Calculated properties

Compound, Case, Functional, Remark, "CTL (+2/0) depth from the CBM, most stable site at each charge [eV]"
oxygen vacancy in amorphous InGaZnO₄ (cooling rate 270 K/ps), 168-atom sample no. 1, DFT-r2SCAN, a learned potential made the glass; not checked against measurements; the RPA puts such levels lower in energy; corrected for the glass's own relaxation, -0.35